Calculated properties

[r²SCAN] Ta₂V₃W (#166), neutral tantalum-on-tungsten antisite, 24-site supercell: mean outward shift of the defect site's first shell of neighbours = 0.023 Å, largest shift of a host atom = 0.024 Å